Computed values

We ran r2SCAN on marcasite-type nickel diantimonide and found that its average screening contribution to the Ni 2p3/2 shift is -0.06 eV.

When breithauptite (nickel antimonide) (space group P6$_{3}$/mmc) is calculated with r2SCAN, the average screening contribution to the Ni 2p3/2 shift is -0.11 eV.